Relaxed structures from a DFT study of these cases:
- C on O's site with added H near the interface of amorphous Al2O3 on amorphous InGaZnO4
- C on O's site near the interface of amorphous Al2O3 on amorphous InGaZnO4

They can include metastable forms and reference structures, such as a clean host or a free molecule. Learned potentials proposed many of the starting structures, and made any amorphous part.

A periodic cell (Al52CGa20HIn20O157Zn20, charge +4, net moment 1 μB), relaxed in r2SCAN:
271
Lattice="11 0 0 0 11 0 0 0 25.6374" pbc="T T T"
Ga 8.376 3.633 0.166
O 7.566 9.46 0.251
O 0.299 9.896 0.301
In 2.528 3.872 0.466
Zn 3.518 0.504 0.69
O 5.751 7.131 0.705
Zn 6.932 0.207 0.816
O 9.074 5.235 0.901
Ga 5.785 5.239 0.996
In 9.421 9.044 1.023
In 0.009 6.097 1.079
In 3.611 7.469 1.102
O 1.426 7.694 1.15
O 5.825 3.18 1.175
O 3.903 5.259 1.41
O 3.03 2.155 1.628
Zn 10.856 2.882 1.597
O 8.937 2.634 1.679
O 3.392 9.782 1.655
O 0.355 0.971 1.764
Zn 1.491 9.595 1.878
O 0.967 4.388 2.084
O 9.577 7.474 2.477
O 8.809 10.491 2.546
O 6.035 0.392 2.574
Ga 5.941 2.238 2.672
Zn 8.423 5.684 2.654
O 6.417 5.433 2.852
Ga 10.362 0.271 3.12
O 4.242 7.526 3.127
Zn 4.355 4.741 3.263
Ga 2.789 1.987 3.41
In 4.303 9.776 3.543
Zn 8.861 2.844 3.609
O 0.991 6.656 3.63
O 0.397 9.673 3.553
O 4.519 2.788 3.848
O 9.73 4.603 3.857
Ga 1.034 4.798 3.927
Ga 10.69 7.926 3.893
O 7.041 2.542 4.127
O 2.977 0.355 4.188
In 7.456 10.68 4.217
Zn 2.758 7.085 4.315
In 6.036 7.082 4.274
O 1.544 2.957 4.357
O 6.071 9.162 4.386
O 9.993 1.392 4.535
O 2.979 5.145 4.545
Zn 1.638 10.207 5.027
O 2.961 8.82 5.118
O 7.838 6.813 5.229
Ga 5.589 2.193 5.381
In 9.413 5.521 5.646
Zn 0.165 2.603 5.689
O 10.42 7.588 5.666
O 8.854 9.974 5.653
O 6.471 0.666 5.848
H 8.211 3.79 5.989
O 0.588 4.881 5.968
O 4.889 6.748 6.059
In 2.721 3.98 6.274
O 6.306 4.151 6.401
O 4.151 2.323 6.526
O 0.875 10.657 6.745
In 9.807 0.372 6.82
C 7.424 3.835 6.814
In 8.621 8.191 6.766
In 3.958 8.361 6.91
Zn 0.488 6.552 7.03
Zn 2.776 0.883 7.13
O 9.824 2.462 7.14
O 1.539 2.466 7.166
O 4.137 10.391 7.391
Zn 5.284 5.661 7.539
O 9.384 6.182 7.629
O 1.854 7.72 7.64
O 6.926 8.756 7.829
In 6.349 10.821 7.756
O 3.812 4.485 7.991
Ga 0.899 9.312 8.019
O 8.377 0.339 8.375
Ga 4.342 2.734 8.524
O 10.17 8.858 8.461
O 6.007 1.892 8.6
In 8.063 2.509 8.555
In 0.223 3.02 8.783
O 4.298 8.238 9.04
O 3.318 1.186 9.111
Zn 8.385 5.514 9.185
O 6.189 5.851 9.24
O 10.935 0.99 9.334
Ga 3.889 10.15 9.329
O 2.002 9.736 9.451
O 9.35 3.858 9.631
Zn 2.346 7.51 9.609
In 6.369 8.162 9.753
O 5.678 10.405 9.876
O 1.614 3.906 10.013
Zn 1.644 0.573 10.061
Ga 10.02 7.921 10.102
O 0.525 6.907 10.338
O 8.312 7.147 10.289
In 9.366 0.179 10.424
O 4.536 3.404 10.371
Zn 5.971 1.359 10.544
Ga 4.862 5.229 10.459
O 7.914 1.704 10.619
O 3.359 6.358 10.738
Ga 2.856 3.052 11.178
O 9.788 9.351 11.276
In 1.127 5.308 11.622
O 2.163 1.44 11.654
In 9.114 2.979 11.75
O 3.458 9.348 11.763
Ga 4.284 7.499 11.983
O 5.962 8.471 11.983
O 5.526 5.926 12.069
Zn 7.605 6.409 12.1
O 5.176 1.227 12.255
O 10.972 3.582 12.307
O 10.069 0.978 12.36
Zn 5.046 10.329 12.4
O 2.796 4.257 12.547
O 8.153 4.652 12.462
Ga 0.84 1.272 12.895
Ga 9.838 9.018 13.107
Ga 2.301 9.125 13.235
O 8.348 7.835 13.297
O 0.559 8.294 13.361
Zn 4.323 4.885 13.472
O 3.263 7.36 13.469
O 0.418 5.631 13.598
Ga 5.96 2.018 13.67
O 7.833 2.201 13.701
Ga 6.723 8.488 13.846
O 1.501 10.766 13.761
O 5.869 3.824 13.991
Al 10.995 3.986 14.106
Al 7.709 4.103 14.083
O 6.268 10.236 14.086
O 0.595 2.275 14.397
Al 0.609 7.011 14.597
O 9.524 10.065 14.581
In 9.35 1.181 14.835
O 9.361 3.797 14.895
O 7.431 5.638 15.035
O 3.081 9.271 15.04
O 5.708 7.646 15.239
O 4.101 5.717 15.346
Al 3.611 7.544 15.296
O 5.34 1.486 15.364
Al 1.893 10.489 15.501
O 10.207 7.326 15.599
O 1.948 6.781 15.668
Al 6.203 10.977 15.698
O 3.022 3.407 15.772
Al 5.798 5.762 15.842
O 0.647 4.261 15.922
Al 2.391 5.06 16.047
Al 8.651 6.556 15.99
Al 1.352 2.509 16.085
Al 9.812 9.062 16.074
O 7.845 0.399 16.245
O 2.213 0.992 16.276
O 8.154 8.306 16.297
O 0.471 9.732 16.312
Al 4.587 2.807 16.357
O 10.503 1.942 16.637
Al 9.789 3.66 16.71
O 5.734 4.149 16.757
O 5.54 9.79 16.817
Al 6.516 8.26 16.947
O 8.945 5.251 17.18
O 8.087 2.908 17.316
O 3.911 7.706 17.262
O 6.626 6.429 17.393
Al 7.268 4.432 17.611
Al 7.899 1.237 17.805
O 2.309 5.27 17.833
O 2.729 10.184 17.757
O 4.286 1.963 17.865
Al 4.19 9.341 17.853
O 1.551 2.606 18.048
Al 0.983 9.61 18.009
Al 2.639 1.066 18.107
Al 2.692 6.913 18.293
O 1.251 7.902 18.429
O 10.404 3.691 18.512
O 10.114 9.145 18.453
Al 10.882 1.83 18.599
O 6.487 0.589 18.666
O 6.786 8.536 18.725
O 0.838 0.207 18.813
O 9.301 0.906 18.822
Al 1.186 4.275 18.805
Al 7.209 6.82 19.162
O 7.453 4.804 19.34
Al 10.651 7.518 19.267
Al 5.099 1.579 19.409
Al 9.395 5.017 19.395
O 8.968 6.831 19.379
O 4.586 9.394 19.643
Al 9.482 10.35 19.623
O 0.163 5.763 19.652
Al 6.409 10.008 19.791
O 3.367 0.962 19.864
O 3.482 6.767 19.867
O 0.482 1.939 20.412
O 5.916 2.878 20.429
O 2.063 4.136 20.369
O 5.961 6.443 20.384
O 8.018 10.189 20.533
Al 1.014 0.218 20.677
Al 4.838 7.806 20.726
Al 6.102 4.686 20.8
O 5.587 0.404 20.904
O 0.135 8.06 20.919
O 2.183 9.844 20.891
Al 3.831 10.585 20.939
O 9.607 4.386 21.033
Al 2.948 5.537 21.023
O 10.507 10.317 21.039
Al 1.424 2.903 21.491
O 6.181 8.82 21.481
Al 0.032 5.499 21.649
O 4.357 4.658 21.706
Al 6.48 1.741 21.751
Al 1.75 8.29 21.811
O 1.639 6.408 21.872
O 3.622 8.105 22.048
Al 7.623 9.551 22.132
O 8.164 2.131 22.278
O 7.135 4.758 22.311
Al 8.696 3.875 22.408
O 0.992 0.528 22.508
O 2.785 2.385 22.528
O 0.598 3.974 22.589
O 3.91 10.88 22.794
O 9.949 6.129 22.856
Al 10.652 10.229 22.86
Al 4.154 3.402 22.956
O 9.113 9.071 22.957
O 5.591 2.363 23.155
O 7.06 10.978 23.167
Al 2.485 0.796 23.318
O 0.87 8.94 23.314
Al 6.65 5.719 23.721
O 5.086 6.383 23.734
Al 9.358 7.459 23.709
Al 4.185 7.832 23.674
Al 8.384 1.164 23.79
Al 5.359 10.748 23.817
O 9.316 3.696 24.108
O 9.949 0.401 24.177
O 7.654 7.133 24.193
Al 0.093 3.93 24.254
O 5.369 9.052 24.301
O 4.075 3.47 24.725
O 2.86 7.975 24.798
O 2.12 0.514 24.979
Al 1.083 8.394 25.028
Al 5.704 2.582 25.051
O 6.735 4.538 25.087
O 1.062 5.111 25.136
O 7.511 1.88 25.168
O 10.325 7.655 25.202
Al 6.598 8.159 25.215
O 5.208 0.747 25.3
O 0.475 2.551 25.317
Al 0.404 0.724 25.511

A periodic cell (Al52CGa20HIn20O157Zn20, net moment 1 μB), relaxed in r2SCAN:
271
Lattice="11 0 0 0 11 0 0 0 25.6374" pbc="T T T"
O 7.548 9.492 0.214
O 0.313 9.918 0.244
Ga 8.31 3.74 0.299
In 2.531 3.903 0.484
Zn 6.974 0.279 0.738
Zn 3.572 0.525 0.725
O 5.695 7.163 0.672
Ga 5.771 5.275 1.031
O 8.957 5.347 1.045
In 9.405 9.127 1.01
In 3.571 7.499 1.103
O 1.396 7.709 1.149
O 5.861 3.226 1.154
In 10.951 6.143 1.173
O 3.884 5.282 1.421
O 9.046 2.68 1.64
Zn 10.948 2.908 1.632
O 3.354 9.78 1.632
O 0.387 0.985 1.741
O 3.08 2.198 1.67
Zn 1.457 9.621 1.876
O 0.967 4.456 2.136
O 5.828 0.383 2.388
O 8.757 10.657 2.405
O 9.585 7.606 2.488
Ga 5.81 2.22 2.63
O 6.354 5.447 2.872
Zn 8.45 5.864 2.897
Ga 10.328 0.325 3.082
O 4.174 7.525 3.127
Zn 4.314 4.844 3.338
Ga 2.78 2.046 3.462
O 0.36 9.747 3.52
In 4.259 9.805 3.536
Zn 8.862 2.923 3.563
O 0.864 6.698 3.713
O 7.128 2.211 3.921
O 4.528 2.857 3.881
O 9.773 4.623 3.955
Ga 0.846 4.826 4.022
Ga 10.607 8.023 3.985
In 7.311 10.908 4.073
O 2.926 0.374 4.16
In 6.038 7.143 4.229
O 6.1 9.208 4.21
Zn 2.664 7.112 4.297
O 1.503 2.995 4.369
O 10.027 1.437 4.517
O 2.94 5.205 4.635
O 8.03 6.785 4.902
Zn 1.603 10.216 5.038
O 2.94 8.832 5.119
O 8.681 10.033 5.428
Ga 5.515 2.343 5.486
O 6.199 0.674 5.757
Zn 0.227 2.66 5.78
O 10.565 8.108 5.802
In 9.001 5.087 5.903
H 7.913 2.765 5.958
O 0.54 4.895 6.026
O 5.035 6.796 6.055
O 6.243 3.942 6.176
In 2.678 4.11 6.416
In 9.736 0.396 6.531
In 8.545 8.213 6.536
O 4.003 2.344 6.586
C 7.585 3.619 6.562
O 0.847 10.737 6.757
Zn 0.308 6.632 6.875
In 3.902 8.281 6.923
Zn 2.701 0.898 7.167
O 9.932 2.385 7.192
O 1.553 2.561 7.297
Zn 5.512 5.434 7.306
O 4.071 10.347 7.372
O 9.343 6.402 7.564
O 1.767 7.709 7.633
In 6.271 10.824 7.648
O 6.922 8.773 7.717
Ga 0.84 9.326 7.976
O 8.331 0.352 8.131
O 3.929 4.544 8.081
In 8.028 2.556 8.44
Ga 4.316 2.695 8.548
O 5.968 1.838 8.608
O 10.137 9.106 8.679
In 0.199 3.026 8.877
O 4.276 8.221 9.043
Zn 8.398 5.554 9.119
O 6.225 5.849 9.113
O 3.291 1.131 9.153
Ga 3.875 10.148 9.295
O 1.978 9.717 9.428
O 9.309 3.886 9.596
Zn 2.272 7.543 9.593
In 6.37 8.122 9.642
O 10.916 1.13 9.715
O 5.69 10.355 9.836
O 1.667 3.902 10.036
In 9.296 10.925 10.002
Zn 1.642 0.501 10.167
Ga 4.783 5.238 10.237
Ga 10.008 7.939 10.174
O 8.3 7.16 10.289
O 4.534 3.387 10.373
O 0.497 6.919 10.39
Zn 6.057 1.287 10.521
O 8.019 1.547 10.533
O 3.293 6.36 10.699
Ga 2.876 3.02 11.211
O 9.782 9.395 11.347
In 1.181 5.312 11.615
O 2.197 1.412 11.735
In 9.154 2.83 11.72
O 3.426 9.341 11.782
O 5.513 5.908 11.897
Ga 4.274 7.483 11.923
Zn 7.583 6.307 12.029
O 5.936 8.464 11.981
O 5.219 1.209 12.23
O 10.931 3.655 12.247
O 8.149 4.548 12.412
Zn 5.058 10.308 12.356
O 2.833 4.259 12.546
O 10.094 1.062 12.784
Ga 0.92 1.262 13.034
Ga 9.829 8.965 13.142
O 8.342 7.754 13.27
Ga 2.322 9.104 13.283
Zn 4.378 4.923 13.383
O 0.578 8.267 13.415
O 3.319 7.333 13.466
O 0.553 5.603 13.648
Ga 5.921 2.04 13.67
O 7.775 2.183 13.752
Ga 6.719 8.444 13.786
O 1.544 10.737 13.871
O 5.873 3.852 13.99
Al 0.044 3.975 14.04
Al 7.755 4.054 14.057
O 6.278 10.198 14.064
O 0.986 2.509 14.341
O 9.52 9.937 14.649
Al 0.655 6.98 14.65
In 9.307 1.072 14.795
O 9.439 3.78 14.852
O 7.484 5.576 15.039
O 3.141 9.229 15.07
O 5.755 7.607 15.225
O 4.149 5.693 15.33
Al 3.677 7.505 15.298
O 5.325 1.454 15.365
O 10.238 7.24 15.645
Al 1.966 10.438 15.605
O 2.006 6.773 15.715
Al 6.195 10.936 15.665
O 3.084 3.398 15.832
Al 5.843 5.687 15.824
Al 8.667 6.492 16.044
Al 1.422 2.517 16.083
O 0.679 4.263 16.112
Al 2.473 5.049 16.073
Al 9.86 8.976 16.124
O 7.83 0.322 16.227
O 2.261 0.987 16.3
Al 4.609 2.759 16.406
O 8.202 8.238 16.37
O 0.52 9.657 16.365
O 10.55 1.866 16.492
Al 9.843 3.574 16.671
O 5.763 4.094 16.766
O 5.552 9.754 16.794
Al 6.527 8.215 16.932
O 8.943 5.145 17.196
O 8.09 2.808 17.251
O 3.978 7.67 17.287
O 6.653 6.384 17.372
Al 7.294 4.323 17.62
O 2.768 10.172 17.72
Al 7.909 1.153 17.783
O 2.543 5.218 17.848
O 4.315 1.933 17.926
Al 4.22 9.31 17.855
Al 2.656 1.052 18.14
O 1.561 2.574 18.062
Al 1.029 9.59 18.071
Al 2.754 6.881 18.328
O 10.336 3.513 18.505
O 10.191 9.096 18.511
Al 10.9 1.785 18.63
Al 1.169 4.307 18.618
O 1.392 7.953 18.565
O 6.498 0.532 18.657
O 6.752 8.499 18.716
O 0.882 0.2 18.833
O 9.334 0.81 18.762
O 0.134 5.752 18.885
Al 7.215 6.785 19.146
Al 9.473 5.049 19.205
O 7.476 4.742 19.332
O 8.955 6.838 19.328
Al 10.709 7.441 19.262
Al 5.131 1.517 19.473
O 4.571 9.347 19.646
Al 9.496 10.293 19.648
Al 6.398 9.97 19.795
O 3.352 0.9 19.895
O 3.475 6.745 19.943
O 1.891 4.243 20.332
O 0.459 1.913 20.449
O 5.964 6.392 20.356
O 5.996 2.804 20.461
O 8.012 10.163 20.515
Al 0.991 0.201 20.719
Al 4.857 7.767 20.747
Al 6.166 4.625 20.78
O 5.581 0.354 20.887
O 9.778 4.713 20.938
O 2.09 9.762 20.857
Al 2.959 5.475 21.047
O 0.115 7.487 20.995
Al 3.776 10.486 20.952
O 10.466 10.357 21.08
Al 1.313 3.003 21.468
O 6.213 8.776 21.477
O 4.388 4.58 21.638
Al 6.597 1.657 21.827
Al 0.062 5.788 21.803
Al 1.678 8.173 21.769
O 3.624 8.225 22.019
O 1.832 6.278 22.146
Al 7.605 9.614 22.144
O 8.27 2.331 22.25
O 7.205 4.852 22.292
Al 8.884 4.18 22.38
O 1.016 0.466 22.543
O 2.702 2.462 22.507
O 0.445 3.978 22.627
O 3.883 10.931 22.77
Al 4.148 3.384 22.925
Al 10.629 10.236 22.872
O 6.993 0.097 23.021
O 9.077 9.078 22.998
O 5.612 2.403 23.137
O 9.798 5.939 23.092
Al 2.486 0.858 23.318
O 0.792 8.856 23.28
O 5.037 6.42 23.632
Al 4.148 7.885 23.644
Al 6.602 5.76 23.692
Al 9.29 7.46 23.767
Al 5.359 10.811 23.765
Al 8.712 1.709 23.869
O 10.014 0.527 24.197
O 9.326 3.533 24.197
O 7.587 7.17 24.2
Al 0.105 3.956 24.32
O 5.347 9.105 24.268
O 4.063 3.491 24.699
O 2.837 8.006 24.787
O 2.177 0.558 24.989
Al 5.712 2.618 25.022
Al 1.056 8.387 25.019
O 6.719 4.607 25.074
O 5.202 0.8 25.247
O 7.513 1.951 25.178
O 1.008 5.172 25.195
O 10.283 7.673 25.225
Al 6.552 8.213 25.213
O 0.597 2.595 25.341
Al 0.464 0.752 25.512

A periodic cell (Al52CGa20HIn20O157Zn20, net moment 1 μB), relaxed in r2SCAN:
271
Lattice="11 0 0 0 11 0 0 0 25.6374" pbc="T T T"
O 7.573 9.488 0.208
O 0.272 9.926 0.234
Ga 8.292 3.753 0.311
In 2.562 3.956 0.481
Zn 6.945 0.256 0.686
Zn 3.546 0.548 0.666
O 5.698 7.199 0.651
In 9.406 9.096 1.049
Ga 5.685 5.311 1.055
O 8.963 5.339 1.071
In 3.565 7.521 1.071
O 1.381 7.729 1.128
O 5.837 3.237 1.167
In 10.943 6.153 1.164
O 3.832 5.39 1.309
O 3.058 2.211 1.62
O 9.061 2.686 1.635
Zn 10.966 2.902 1.641
O 3.323 9.822 1.575
O 0.384 0.978 1.736
Zn 1.448 9.653 1.846
O 0.907 4.483 2.178
O 5.799 0.292 2.328
O 8.764 10.614 2.449
O 9.621 7.545 2.529
Ga 5.772 2.118 2.561
O 6.38 5.574 2.846
Zn 8.434 5.807 2.925
Ga 10.334 0.321 3.081
O 4.264 7.711 3.074
Ga 2.802 2.029 3.414
Zn 8.825 2.902 3.543
O 0.357 9.736 3.484
In 4.239 9.897 3.473
O 1.03 6.725 3.708
O 7.128 2.096 3.819
O 4.555 2.669 3.869
Zn 4.943 4.69 3.913
Ga 1.308 4.879 3.973
Ga 10.705 7.982 3.974
O 2.855 0.363 4.127
In 7.363 10.931 4.135
In 6.02 7.355 4.23
O 1.591 3.004 4.348
O 9.276 4.594 4.285
Zn 2.86 7.122 4.282
O 5.996 9.412 4.433
O 10.066 1.476 4.487
O 3.174 5.182 4.538
O 7.888 6.962 5.013
Zn 1.552 10.207 5.024
O 2.911 8.86 5.1
Ga 5.696 2.42 5.481
O 6.075 4.242 5.487
O 8.749 10.062 5.482
Zn 0.116 2.95 5.686
O 10.633 8.122 5.774
O 6.575 0.893 5.94
O 0.84 4.901 5.899
In 8.156 5.069 5.962
O 4.95 6.907 6.028
In 2.796 4.032 6.356
In 9.758 0.528 6.497
O 4.141 2.317 6.588
In 8.659 8.252 6.624
Zn 0.269 6.527 6.735
O 0.812 10.736 6.739
In 3.805 8.354 6.921
Zn 2.731 0.917 7.105
O 9.8 2.563 7.09
O 1.526 2.511 7.17
Zn 5.487 5.599 7.307
O 4.123 10.417 7.323
O 9.412 6.322 7.422
O 1.723 7.684 7.607
In 6.34 10.831 7.679
C 7.334 4.38 7.85
O 7.01 8.812 7.8
Ga 0.792 9.291 7.914
H 6.317 4.057 8.05
O 3.97 4.51 8.02
O 8.433 0.378 8.174
In 8.15 2.502 8.585
Ga 4.381 2.684 8.553
O 10.101 9.036 8.643
O 6.037 1.81 8.664
In 0.308 2.998 8.816
O 4.18 8.314 9.023
O 3.298 1.155 9.138
Zn 8.658 5.459 9.051
O 5.885 6.127 9.228
Ga 3.864 10.207 9.242
O 1.941 9.739 9.362
O 10.957 1.081 9.578
Zn 2.246 7.58 9.576
O 9.561 3.803 9.707
In 6.301 8.148 9.663
O 5.679 10.358 9.847
O 1.736 3.869 10.026
In 9.362 10.898 10.025
Ga 9.986 7.874 10.147
Zn 1.648 0.479 10.166
O 8.32 7.03 10.225
Ga 4.682 5.271 10.324
O 4.556 3.408 10.366
O 0.485 6.887 10.373
Zn 6.108 1.26 10.56
O 8.078 1.502 10.602
O 3.204 6.399 10.762
Ga 2.915 2.979 11.21
O 9.76 9.334 11.32
In 1.215 5.291 11.603
O 2.213 1.376 11.727
In 9.233 2.834 11.744
O 3.405 9.351 11.809
O 5.455 5.909 11.988
Zn 7.548 6.261 11.969
Ga 4.24 7.495 11.965
O 5.916 8.463 11.96
O 5.229 1.214 12.241
O 0.007 3.635 12.293
O 8.154 4.522 12.398
Zn 5.031 10.313 12.367
O 2.869 4.22 12.54
O 10.132 1.034 12.76
Ga 0.951 1.261 13.046
Ga 9.816 8.924 13.125
O 8.323 7.73 13.226
Ga 2.314 9.114 13.313
Zn 4.382 4.889 13.426
O 0.571 8.27 13.414
O 3.286 7.352 13.503
O 0.607 5.605 13.644
Ga 5.951 2.026 13.685
O 7.805 2.169 13.764
Ga 6.713 8.425 13.767
O 1.552 10.74 13.905
O 5.898 3.832 14.011
Al 0.095 3.985 14.08
Al 7.776 4.048 14.055
O 6.274 10.182 14.055
O 1.003 2.489 14.361
Al 0.675 6.98 14.647
O 9.509 9.92 14.618
In 9.331 1.054 14.787
O 9.459 3.792 14.847
O 7.49 5.572 15.034
O 3.15 9.235 15.099
O 5.759 7.601 15.219
O 4.151 5.694 15.338
Al 3.675 7.509 15.32
O 5.335 1.442 15.372
O 10.238 7.234 15.619
Al 1.976 10.438 15.64
O 2.005 6.778 15.742
Al 6.203 10.921 15.66
O 3.095 3.4 15.836
Al 5.851 5.684 15.822
Al 8.672 6.485 16.039
Al 1.435 2.517 16.096
O 0.69 4.265 16.083
Al 2.48 5.051 16.083
Al 9.858 8.97 16.096
O 7.841 0.305 16.22
O 2.274 0.993 16.316
Al 4.617 2.753 16.411
O 8.208 8.232 16.363
O 0.505 9.662 16.369
O 10.551 1.866 16.491
Al 9.833 3.568 16.668
O 5.765 4.094 16.77
O 5.553 9.745 16.789
Al 6.533 8.211 16.93
O 8.089 2.804 17.241
O 8.943 5.142 17.193
O 3.982 7.663 17.293
O 6.657 6.384 17.368
Al 7.295 4.319 17.622
O 2.757 10.163 17.713
Al 7.907 1.147 17.773
Al 4.216 9.308 17.848
O 4.314 1.934 17.93
O 2.54 5.213 17.857
O 1.559 2.583 18.064
Al 1.015 9.587 18.08
Al 2.654 1.052 18.15
Al 2.75 6.879 18.332
O 10.333 3.515 18.498
O 10.193 9.095 18.529
O 6.495 0.53 18.647
Al 10.894 1.787 18.626
Al 1.167 4.309 18.634
O 1.387 7.95 18.564
O 6.757 8.501 18.712
O 0.882 0.208 18.827
O 9.33 0.81 18.756
O 0.129 5.752 18.882
Al 7.214 6.786 19.144
Al 9.47 5.049 19.209
O 7.479 4.741 19.332
O 8.953 6.837 19.328
Al 10.706 7.44 19.266
Al 5.13 1.514 19.473
O 4.567 9.347 19.636
Al 9.485 10.295 19.647
Al 6.392 9.969 19.791
O 3.349 0.894 19.894
O 3.468 6.746 19.948
O 1.878 4.251 20.345
O 5.959 6.392 20.347
O 0.449 1.921 20.441
O 5.997 2.806 20.452
O 8.002 10.172 20.512
Al 0.977 0.206 20.713
Al 4.854 7.766 20.744
Al 6.162 4.627 20.781
O 2.071 9.765 20.846
O 5.579 0.354 20.883
O 9.779 4.714 20.941
Al 3.763 10.473 20.948
O 0.113 7.483 20.997
Al 2.955 5.48 21.057
O 10.453 10.364 21.075
Al 1.296 3.005 21.473
O 6.21 8.778 21.466
O 4.384 4.578 21.63
Al 6.603 1.664 21.817
Al 0.063 5.79 21.811
Al 1.668 8.181 21.769
O 3.619 8.255 22.005
Al 7.596 9.621 22.14
O 8.268 2.345 22.245
O 1.832 6.288 22.156
O 7.194 4.86 22.296
Al 8.876 4.197 22.385
O 0.999 0.478 22.528
O 2.694 2.463 22.493
O 0.44 3.982 22.639
O 3.869 10.94 22.759
Al 4.145 3.375 22.91
Al 10.611 10.248 22.867
O 6.994 0.11 23.013
O 9.065 9.084 22.992
O 5.613 2.405 23.124
O 9.793 5.947 23.09
Al 2.469 0.863 23.302
O 0.769 8.866 23.272
O 5.027 6.446 23.6
Al 4.145 7.915 23.633
Al 6.582 5.764 23.701
Al 5.352 10.838 23.742
Al 9.28 7.468 23.762
Al 8.701 1.727 23.868
O 9.998 0.54 24.182
O 9.308 3.55 24.201
O 7.58 7.17 24.189
O 5.358 9.131 24.248
Al 0.091 3.951 24.331
O 4.057 3.488 24.677
O 2.825 8.051 24.761
O 2.139 0.55 24.962
Al 5.71 2.654 25.017
Al 1.042 8.406 25.011
O 6.689 4.613 25.088
O 5.195 0.822 25.225
O 7.504 1.962 25.183
O 0.992 5.165 25.21
O 10.265 7.674 25.228
Al 6.557 8.228 25.195
O 0.571 2.592 25.347
Al 0.435 0.758 25.5
